Simulation summary

According to LDA, Be-doped rock-salt CaO (1 Be replacing Ca in 16 formula units) (R3m, stress-free, axes apc ≤ bpc ≤ cpc) (remark: not checked against measurements; includes local shifts around the defects) has a mean polar displacement of Ca along a of 0.030 Å, a mean polar displacement of Ca along b of 0.030 Å, a mean polar displacement of Ca along c of 0.030 Å and an ionic polarization from formal charges of 14.0 μC/cm².